Ca2HgC3N6 in C2/m by PBEsol (remark: without LO-TO splitting) → highest phonon wavenumber at q = 0 (without LO–TO splitting) 2045 cm^-1
K2LiBi in Cmcm, No. 63 by PET-MAD-S 1.6 (machine-learned potential) (remark: without LO-TO splitting) → highest phonon wavenumber at q = 0 (without LO–TO splitting) 422 cm^-1
BaAg2GaSe4 in I-42m, No. 121 by PET-OMAD-S (machine-learned potential) (remark: without LO-TO splitting) → highest phonon wavenumber at q = 0 (without LO–TO splitting) 235 cm^-1
Pd2Fe3Ni2 in R3m, No. 160 by SevenNet-0 (machine-learned potential) (remark: without LO-TO splitting) → highest phonon wavenumber at q = 0 (without LO–TO splitting) 330 cm^-1
Pd8Ag3 in C2/m by SevenNet-0 (machine-learned potential) (remark: without LO-TO splitting) → highest phonon wavenumber at q = 0 (without LO–TO splitting) 166 cm^-1
CuTi in Pm-3m, No. 221, on the lattice of CuZr by PBEsol (remark: without LO-TO splitting) → highest phonon wavenumber at q = 0 (without LO–TO splitting) 136 cm^-1
C8H32B6CrO2 in P21/c, No. 14, at 4.5 GPa by r2SCAN+rVV10 (remark: not the ground state; without LO-TO splitting) → highest phonon wavenumber at q = 0 (without LO–TO splitting) 3182 cm^-1
Ti8Sn in I4/mmm by PET-MAD-S 1.6 (machine-learned potential) (remark: without LO-TO splitting) → highest phonon wavenumber at q = 0 (without LO–TO splitting) 242 cm^-1
AuBiAs in P213 by HSE06 (remark: without LO-TO splitting) → highest phonon wavenumber at q = 0 (without LO–TO splitting) 180 cm^-1
Ti2FeIr2PdTl2 in P-4m2, No. 115 by HSE06 (remark: without LO-TO splitting) → highest phonon wavenumber at q = 0 (without LO–TO splitting) 249 cm^-1
Cd3SnSe3Te in Amm2, No. 38 by PBEsol (remark: without LO-TO splitting) → highest phonon wavenumber at q = 0 (without LO–TO splitting) 149 cm^-1
Hg3Zn3Se5Te in P3m1 by PBEsol (remark: without LO-TO splitting) → highest phonon wavenumber at q = 0 (without LO–TO splitting) 223 cm^-1